DFT results

With transition-state theory on optB88-vdW//r²SCAN+rVV10, we obtain for butylsilane adsorbed on amorphous SiO2 with 4.1 OH per 100 Å² of surface (1.45 nm² cell) (remark: not checked against measurements; one patch of a glass that a learned potential made; the slab has a lower form) an Arrhenius E_des for intact molecular desorption at 250 °C of 0.83 eV, a common logarithm of k_des in s⁻¹ for the molecularly adsorbed species leaving intact at 150 °C of 7.4, a common logarithm of k_des in s⁻¹ for the molecularly adsorbed species leaving intact at 250 °C of 9.3, a common logarithm of k_des in s⁻¹ for the molecularly adsorbed species leaving intact at 350 °C of 10.6 and a common logarithm of k_des in s⁻¹ for the molecularly adsorbed species leaving intact at 450 °C of 11.5.